DFT results

Q: What does PET-MAD-S 1.6+D3(BJ) (machine-learned potential) give for In2TeS (Pmn2_1, #31)?
A: The cell volume per atom is 28.2 Å3/atom.